r²SCAN predicts that indium impurity at the CSL Σ3 (111)[1-10] symmetric tilt boundary in face-centred cubic copper (areal solute density 1/0.66 nm⁻²) (remark: not checked against measurements) has a solute segregation energy at the fracture surface, lowest-energy site of both surfaces, relative to a substitutional site in bulk Cu (negative means attraction to the surface) of -1.24 eV.